Computed values

| Crystal | Symmetry | Case | Functional | Surface formation energy [J/m2] |
|---|---|---|---|---|
| cubic AuBiTe(100) surface | P213, No. 198 | - | r²SCAN | 0.28 |
| Li2Zr3N4 | R3m | (0001) surface | r²SCAN | 0.24 |
| monoclinic ZrHf2YN4(210) surface | P21/m, No. 11 | - | r²SCAN | 1.50 |
| monoclinic Nb3Si5As(112) surface | C2, No. 5 | - | r2SCAN+rVV10 | 2.04 |